- AlSe2 [P-1], in the AlS2 lattice: rev-vdW-DF2 shear modulus (Hill average) 18.05 GPa, Young's modulus (Hill average) 48.38 GPa, Poisson's ratio (Hill average) 0.340
- V8Re [I4/mmm]: PET-OMat-S (machine-learned potential) shear modulus (Hill average) 31.15 GPa, Young's modulus (Hill average) 88.56 GPa, elastic constant C11 270.9 GPa, elastic constant C12 144.8 GPa, elastic constant C13 142.5 GPa, elastic constant C33 286.0 GPa
- Ar [R-3m]: PET-OMAD-S+D3(BJ) (machine-learned potential) shear modulus (Hill average) 1.92 GPa, Young's modulus (Hill average) 4.22 GPa, energy relative to the fcc structure 0.82 meV/atom, Poisson's ratio (Hill average) 0.100; vs lab value: Ar (solid, Fm-3m): shear modulus = 1 GPa (76.8 K, Hill average of single-crystal elastic constants), Young's modulus = 2.6 GPa (76.8 K, Hill average of single-crystal elastic constants), Poisson's ratio = 0.261 (76.8 K, Hill average of single-crystal elastic constants)
- Sr2Ag2CuO2Se2 [I4/mmm]: MACE-MPA-0 (machine-learned potential) shear modulus (Hill average) 31.44 GPa, Young's modulus (Hill average) 80.29 GPa, elastic constant C11 125.2 GPa, elastic constant C12 60.32 GPa, elastic constant C13 37.69 GPa, elastic constant C33 62.95 GPa
- Al5GaP5As [Pmm2]: GFN1-xTB (tight binding) shear modulus (Hill average) 36.01 GPa, Young's modulus (Hill average) 92.06 GPa, Poisson's ratio (Hill average) 0.278, Vickers hardness (empirical estimate) 5.438 GPa, longitudinal speed of sound in a polycrystal 6.487 km/s, transverse speed of sound in a polycrystal 3.596 km/s
- LiSbS [P21/m]: rev-vdW-DF2 shear modulus (Hill average) 19.58 GPa, Young's modulus (Hill average) 48.42 GPa, Poisson's ratio (Hill average) 0.236, longitudinal speed of sound in a polycrystal 3.841 km/s, transverse speed of sound in a polycrystal 2.257 km/s, elastic Debye temperature 261.4 K
- HfZr3S6Se2 [R-3m], in the TiZr3S6Se2 lattice: PBEsol shear modulus (Hill average) 28.64 GPa, Young's modulus (Hill average) 71.95 GPa, elastic constant C11 83.53 GPa, elastic constant C12 27.06 GPa, elastic constant C13 30.08 GPa, elastic constant C33 103.8 GPa
- Pb2HgSe2Te [Cm]: PET-MAD-S 1.6 (machine-learned potential) shear modulus (Hill average) 11.64 GPa, Young's modulus (Hill average) 29.53 GPa, Poisson's ratio (Hill average) 0.269, longitudinal speed of sound in a polycrystal 2.167 km/s, transverse speed of sound in a polycrystal 1.218 km/s, elastic Debye temperature 127.4 K
- Mn5Co [Amm2]: SevenNet-0 (machine-learned potential) shear modulus (Hill average) 56.15 GPa, Young's modulus (Hill average) 155.5 GPa, Poisson's ratio (Hill average) 0.385, longitudinal speed of sound in a polycrystal 5.944 km/s, transverse speed of sound in a polycrystal 2.572 km/s, elastic Debye temperature 390.4 K
- K2ZrPoO6 [Fm-3m]: PBEsol shear modulus (Hill average) 94.97 GPa, Young's modulus (Hill average) 233.3 GPa, elastic constant C11 327.4 GPa, elastic constant C12 50.79 GPa, elastic constant C44 73.55 GPa
- CsTlCu2I4 [I222]: PET-MAD-S 1.6+D3(BJ) (machine-learned potential) shear modulus (Hill average) 4.10 GPa, Young's modulus (Hill average) 10.97 GPa, Poisson's ratio (Hill average) 0.339, longitudinal speed of sound in a polycrystal 1.801 km/s, transverse speed of sound in a polycrystal 0.890 km/s, elastic Debye temperature 87.69 K
- WMoSi4C6 [P3m1]: SevenNet-0 (machine-learned potential) shear modulus (Hill average) 69.45 GPa, Young's modulus (Hill average) 188.1 GPa, elastic constant C11 297.8 GPa, elastic constant C12 141.9 GPa, elastic constant C13 172.1 GPa, elastic constant C33 403.4 GPa
- Ba4Pd4Li3CdZn4 [R3m]: PET-OMat-S (machine-learned potential) shear modulus (Hill average) 12.08 GPa, Young's modulus (Hill average) 32.46 GPa, elastic constant C11 65.73 GPa, elastic constant C12 37.21 GPa, elastic constant C13 19.75 GPa, elastic constant C33 42.13 GPa
- U2CoPtPb [Pmc21]: PET-OMat-S (machine-learned potential) shear modulus (Hill average) 27.36 GPa, Young's modulus (Hill average) 75.54 GPa, Poisson's ratio (Hill average) 0.381, longitudinal speed of sound in a polycrystal 3.080 km/s, transverse speed of sound in a polycrystal 1.352 km/s, elastic Debye temperature 165.3 K
- Pt2Ni3CuAl6 [Amm2]: PET-OMat-S (machine-learned potential) shear modulus (Hill average) 44.46 GPa, Young's modulus (Hill average) 121.8 GPa, Poisson's ratio (Hill average) 0.370, longitudinal speed of sound in a polycrystal 5.078 km/s, transverse speed of sound in a polycrystal 2.309 km/s, elastic Debye temperature 328.4 K
- HfMnRhGe [F-43m]: BEEF-vdW shear modulus (Hill average) 80.89 GPa, Young's modulus (Hill average) 211.9 GPa, elastic constant C11 306.3 GPa, elastic constant C12 125.5 GPa, elastic constant C44 75.09 GPa, Poisson's ratio (Hill average) 0.310
- Mg2SnGeP4 [I-4]: MACE-MPA-0 (machine-learned potential) shear modulus (Hill average) 24.57 GPa, Young's modulus (Hill average) 66.34 GPa, elastic constant C11 97.52 GPa, elastic constant C12 64.94 GPa, elastic constant C13 62.98 GPa, elastic constant C33 89.25 GPa
- V3Cr4Si [Pmmm]: MACE-MPA-0 (machine-learned potential) shear modulus (Hill average) 93.86 GPa, Young's modulus (Hill average) 246.7 GPa, Poisson's ratio (Hill average) 0.314, longitudinal speed of sound in a polycrystal 7.261 km/s, transverse speed of sound in a polycrystal 3.779 km/s, elastic Debye temperature 545.7 K
- Au3Ag [I4/mmm]: EAM (force field) shear modulus (Hill average) 31.76 GPa, Young's modulus (Hill average) 89.23 GPa, elastic constant C11 178.3 GPa, elastic constant C12 145.6 GPa, elastic constant C13 144.8 GPa, elastic constant C33 179.8 GPa
- Sc4Ag2HgAl [R-3m]: PET-OMat-S (machine-learned potential) shear modulus (Hill average) 31.63 GPa, Young's modulus (Hill average) 83.54 GPa, elastic constant C11 133.6 GPa, elastic constant C12 55.34 GPa, elastic constant C13 44.16 GPa, elastic constant C33 144.3 GPa
- NbMoRuIr5 [Pmm2]: PET-OMAD-S (machine-learned potential) shear modulus (Hill average) 199.7 GPa, Young's modulus (Hill average) 493.4 GPa, Poisson's ratio (Hill average) 0.235, longitudinal speed of sound in a polycrystal 5.645 km/s, transverse speed of sound in a polycrystal 3.322 km/s, elastic Debye temperature 451.1 K
- Ca3Ta2O3S4 [P63]: SevenNet-0 (machine-learned potential) shear modulus (Hill average) 20.36 GPa, Young's modulus (Hill average) 54.17 GPa, elastic constant C11 69.81 GPa, elastic constant C12 36.63 GPa, elastic constant C13 41.83 GPa, elastic constant C33 113.0 GPa
- CaZrSeO6 [P312]: r2SCAN shear modulus (Hill average) 51.64 GPa, Young's modulus (Hill average) 133.9 GPa, elastic constant C11 251.4 GPa, elastic constant C12 130.7 GPa, elastic constant C13 54.66 GPa
- MgGa2Se2S2 [C2]: MACE-MPA-0+D3(BJ) (machine-learned potential) shear modulus (Hill average) 21.15 GPa, Young's modulus (Hill average) 54.91 GPa, Poisson's ratio (Hill average) 0.298, longitudinal speed of sound in a polycrystal 4.311 km/s, transverse speed of sound in a polycrystal 2.313 km/s, elastic Debye temperature 269.8 K
- CaH2 [P4/nmm]: r2SCAN shear modulus (Hill average) 33.22 GPa, Young's modulus (Hill average) 80.08 GPa, Poisson's ratio (Hill average) 0.205, longitudinal speed of sound in a polycrystal 6.822 km/s, transverse speed of sound in a polycrystal 4.154 km/s, elastic Debye temperature 595.0 K
- HfZr2S3Se3 [R3]: PET-MAD-S 1.6+D3(BJ) (machine-learned potential) shear modulus (Hill average) 23.22 GPa, Young's modulus (Hill average) 57.27 GPa, elastic constant C11 127.7 GPa, elastic constant C12 25.60 GPa, elastic constant C13 10.20 GPa, elastic constant C33 36.22 GPa
- GaAl3SbAs3 [P3m1]: PBEsol shear modulus (Hill average) 33.77 GPa, Young's modulus (Hill average) 86.29 GPa, elastic constant C11 112.3 GPa, elastic constant C12 45.89 GPa, elastic constant C13 32.35 GPa, elastic constant C33 136.4 GPa
- Mn3Pd3Pt2Ni2 [P4mm]: PET-OMat-S (machine-learned potential) shear modulus (Hill average) 53.65 GPa, Young's modulus (Hill average) 144.4 GPa, elastic constant C11 221.0 GPa, elastic constant C12 102.8 GPa, elastic constant C13 143.8 GPa, elastic constant C33 183.3 GPa
- CsBrF6 [R-3m]: r2SCAN shear modulus (Hill average) 5.92 GPa, Young's modulus (Hill average) 15.56 GPa, elastic constant C11 23.95 GPa, elastic constant C12 8.64 GPa, elastic constant C13 9.67 GPa
- GaAl4P4As [R3m]: PET-OMAD-S (machine-learned potential) shear modulus (Hill average) 41.34 GPa, Young's modulus (Hill average) 105.5 GPa, elastic constant C11 142.7 GPa, elastic constant C12 51.53 GPa, elastic constant C13 42.02 GPa, elastic constant C33 151.2 GPa
- La2CdZnAs2O2 [P-4m2]: BEEF-vdW shear modulus (Hill average) 31.66 GPa, Young's modulus (Hill average) 81.34 GPa, elastic constant C11 140.7 GPa, elastic constant C12 37.04 GPa, elastic constant C13 36.56 GPa
- Hf3Co8Cu [R3m]: MACE-MPA-0 (machine-learned potential) shear modulus (Hill average) 59.81 GPa, Young's modulus (Hill average) 161.1 GPa, elastic constant C11 262.3 GPa, elastic constant C12 138.2 GPa, elastic constant C13 128.2 GPa, elastic constant C33 267.6 GPa